Calculations on W₆Ag(101̄0) surface (space group R3̄, rhombohedral) (d_slab = 3.4 Å) with HISS (remark: doubtful: it includes the strain energy of another functional's geometry) yield a surface energy per unit area of 3.02 J/m2. Calculations on K₂Li₂ThS₄(010) surface (space group C2/m, monoclinic) (d_slab = 8.2 Å) with HISS (remark: doubtful: it includes the strain energy of another functional's geometry) yield a surface energy per unit area of 0.75 J/m2. With r2SCAN+D3(BJ)-ATM, we obtain for the (010) surface of Ag2CdSiSSe3 (space group Cm) (8.2 Å film) a surface energy per unit area of 0.51 J/m2. Calculations on CuIrS₂(112̄0) surface (space group R3̄m, rhombohedral) (d_slab = 10.7 Å) with HSE06 (remark: doubtful: it includes the strain energy of another functional's geometry) yield a surface energy per unit area of 1.09 J/m2. Calculations on Ir₂Co₂NiAl₅(110) surface (space group P2/m, monoclinic) (d_slab = 10.6 Å) with r2SCAN yield a surface energy per unit area of 2.75 J/m2. With MACE-MPA-0 (machine-learned potential), we obtain for CrRh(100) surface (space group Cmmm, orthorhombic) (d_slab = 8.6 Å) a surface energy per unit area of 2.40 J/m2. Calculations on Zr₅Te₄(101) surface (space group I4/m, tetragonal) (d_slab = 7.2 Å) with HSE06 (remark: doubtful: it includes the strain energy of another functional's geometry) yield a surface energy per unit area of 1.19 J/m2. Calculations on the (10-10) surface of BaMg2 (space group P63/mmc) (17.0 Å film) with PBEsol yield a surface energy per unit area of 0.51 J/m2. Calculations on Cu₂HgGeS₂Te₂(110) surface (space group Fmm2, orthorhombic) (d_slab = 8.7 Å) with LDA (remark: doubtful: it includes the strain energy of another functional's geometry) yield a surface energy per unit area of 0.70 J/m2. Calculations on the (100) surface of CeCu2Si2 (space group I4/mmm) (8.1 Å film) with PET-OMat-S (machine-learned potential) yield a surface energy per unit area of 1.50 J/m2. With PBEsol, we obtain for WCo(101̄0) surface (space group P6₃/mmc, hexagonal) (d_slab = 12.4 Å) a surface energy per unit area of 3.46 J/m2. With r2SCAN+rVV10, we obtain for the (110) surface of V2NiCu (space group P4/mmm) (8.8 Å film) a surface energy per unit area of 2.87 J/m2. Calculations on TaRhNiZn(100) surface (space group I4̄m2, tetragonal) (d_slab = 5.8 Å) with HISS (remark: doubtful: it includes the strain energy of another functional's geometry) yield a surface energy per unit area of 2.57 J/m2. With r2SCAN, we obtain for the (110) surface of AuSb (space group Fm-3m) (6.0 Å film) a surface energy per unit area of 0.58 J/m2. With r2SCAN+D3(BJ)-ATM, we obtain for GaAl₂BN₄(100) surface (space group I4̄, tetragonal) (d_slab = 8.5 Å) (remark: doubtful: a missing or small moment may come from starting with too little spin, or none) a surface energy per unit area of 5.21 J/m2. With HSE06, we obtain for CoIn₂(010) surface (space group Fddd, orthorhombic) (d_slab = 7.0 Å) (remark: doubtful: it includes the strain energy of another functional's geometry) a surface energy per unit area of 0.01 J/m2. With HSE06, we obtain for TaRh₂Al(110) surface (space group P4/mmm, tetragonal) (d_slab = 10.2 Å) (remark: doubtful: it includes the strain energy of another functional's geometry) a surface energy per unit area of 2.56 J/m2. Calculations on Cs₂CuAuI₆(100) surface (space group I4/mmm, tetragonal) (d_slab = 16.1 Å) with r2SCAN yield a surface energy per unit area of 0.10 J/m2. With PBEsol+D3, we obtain for ordered CaS₀.₈Se₀.₂(010) surface (space group C2/m, monoclinic) (d_slab = 8.0 Å) (remark: doubtful: it includes the strain energy of another functional's geometry) a surface energy per unit area of 1.18 J/m2. With HSE06, we obtain for LaPtGa₂(001) surface (space group Cmcm, orthorhombic) (d_slab = 8.6 Å) (remark: doubtful: it includes the strain energy of another functional's geometry) a surface energy per unit area of 1.29 J/m2. Calculations on the (11-20) surface of BaOsF6 (space group R-3) (3.7 Å film) with SevenNet-l3i5+D3(BJ) (machine-learned potential) (remark: doubtful) yield a surface energy per unit area of 0.41 J/m2. With HSE06, we obtain for WMo₄Si₃(101) surface (space group I4/mcm, tetragonal) (d_slab = 4.4 Å) (remark: doubtful: it includes the strain energy of another functional's geometry) a surface energy per unit area of 2.39 J/m2. Calculations on Pd₆Ge₂As(101̄0) surface (space group P6̄2m, hexagonal) (d_slab = 11.9 Å) with PET-OMat-S (machine-learned potential) yield a surface energy per unit area of 1.17 J/m2. With r2SCAN, we obtain for CsHg₂GaSe₄(001) surface (space group I222, orthorhombic) (d_slab = 13.7 Å) a surface energy per unit area of 0.14 J/m2.